First-principles data

According to r²SCAN, orthorhombic SrSi₂B₂O₈ (space group Pnma) has a single-crystal elastic constant C44 of 71.9 GPa, a single-crystal elastic constant C55 of 69.9 GPa and a single-crystal elastic constant C66 of 62.6 GPa. According to r²SCAN, orthorhombic SrLaAuO₃ (space group Cmcm) (remark: elastically unstable) has a single-crystal elastic constant C44 of -12.2 GPa, a single-crystal elastic constant C55 of 31.8 GPa and a single-crystal elastic constant C66 of 25.0 GPa. According to r²SCAN, tetragonal La₂YSi₂ (space group P4/mbm) has a single-crystal elastic constant C11 of 121 GPa, a single-crystal elastic constant C12 of 38.1 GPa, a single-crystal elastic constant C13 of 43.4 GPa, a single-crystal elastic constant C33 of 115 GPa, a single-crystal elastic constant C44 of 57.8 GPa and a single-crystal elastic constant C66 of 38.5 GPa. At the r²SCAN level, AgCuZrS3 (space group Cmcm) (remark: elastically unstable) shows a single-crystal elastic constant C44 of 9.6 GPa, a single-crystal elastic constant C55 of 26.7 GPa and a single-crystal elastic constant C66 of -9.9 GPa.